DFT results

crystal; system; method; remark; shortest N–Ru bond length between adsorbate and surface [Å]; longest N-H bond length in the adsorbate [Å]; adsorbate N–N bond length [Å]
C2H5-precovered Ru(10-15) (5.9 C2H5 per nm²) with adsorbed NH2NH; simulation cell of 1.35 nm² in the surface plane; rev-vdW-DF2; "the layer rearranges into a higher form than its reference, and a lower one may exist; the layer has a lower arrangement that the search missed; the search may have missed a lower arrangement of the layer"; 2.04; 1.04; 1.45